Crystal, Space group, Functional, Magnetic anisotropy constant [MJ/m³], Magnetic anisotropy energy [meV per magnetic atom]
cubic Nb2MnFe, "Fm-3m, #225", r2SCAN + spin-orbit coupling, 0.054, 0.019